Simulation summary

The Sb_Si defect in La₃CuAl₃Si₂ (space group P31m) (1 in 6) was studied in HSE06, where its substitution energy E_sub equals -0.64 eV.
The Pt_Au defect (14-fold site) in CaY₂Au₃ (space group P4/mmm) (1 in 12) was studied in r²SCAN+rVV10, where its substitution energy E_sub equals -0.60 eV.